crystal; space group; method; remark; enthalpy of mixing ΔH_mix from the P63/mmc end members BaO and SrO [meV/atom]
BaSr3O4; P63/mmc; PBEsol; doubtful: two programs disagree under PBEsol; 29.45